We ran r2SCAN on the 48 Zn atoms in Ga-Zn-O in the amorphous phase (Ga:Zn at. ratio 1:2) (non-defective cell, melt-quench realization 5) (remark: not checked against measurements; a learned potential made the glass) and found that its Zn 1s XPS binding energy shift from the all-Zn average (initial-state approximation, mean of the 3 sites coordinated to 3 O) is 0.68 eV and its Zn 1s XPS binding energy shift from the all-Zn average (initial-state approximation, mean of the 43 sites coordinated to 4 O) is -0.05 eV.